Calculated properties

At the LDA level, Ge2Ni7Si2 (P3m1) shows a density of states within about 0.4 eV of the Fermi energy of 0.490 states/eV per atom.